DFT results

## amorphous oxide of In and Ga in the atomic ratio 3:1, O atom (bonded to 2 In and 1 Ga at 1.82 to 2.20 Å), defect-free, melt-quenched sample 7
r2SCAN results
remark: such values missed their lab check; a learned potential made the glass
nuclear quadrupole coupling constant C_Q of ¹⁷O: 3.65 MHz
η (EFG): 0.86

## amorphous In-Ga-Zn oxide (In:Ga:Zn = 2:3:1), O atom (bonded to 2 In and 2 Ga; to 1 In and 2 Ga without the defect; 3.42 Å from the defect) at an O vacancy (charge 0; the missing O was bonded to 2 Ga and 1 Zn; nearest metals Ga at 0.9 Å, Ga at 2.0 Å, Zn at 2.2 Å, Zn at 2.9 Å and Ga at 3.2 Å)
LAK on r²SCAN geometries results
remark: such values missed their lab check; a learned potential made the glass; includes a lasting rearrangement of the glass; the sign means little, as η is near 1
nuclear quadrupole coupling constant C_Q of ¹⁷O: -2.28 MHz

## amorphous In-Ga-Zn oxide (In:Ga:Zn = 10:1:1), O atom (bonded to 2 In and 1 Ga; to 3 In and 1 Ga without the defect; 2.99 Å from the defect) at interstitial H (charge +1; as a hydroxyl; nearest metals In at 2.8 Å, In at 2.9 Å, In at 2.9 Å, In at 3.0 Å and In at 3.0 Å)
r2SCAN results
remark: such values missed their lab check; a learned potential made the glass; includes a lasting rearrangement of the glass
nuclear quadrupole coupling constant C_Q of ¹⁷O: 2.56 MHz
η (EFG): 0.64

## amorphous In-Zn oxide (In:Zn = 2:1), O atom (bonded to 4 In; 3.66 Å from the defect) at an O vacancy (charge 0; the missing O was bonded to 3 In and 1 Zn; nearest metals In at 2.0 Å, In at 2.1 Å, In at 2.5 Å, Zn at 2.8 Å and In at 3.0 Å)
r2SCAN results
remark: such values missed their lab check; a learned potential made the glass; it may ionize in a larger cell
nuclear quadrupole coupling constant C_Q of ¹⁷O: 1.68 MHz
η (EFG): 0.82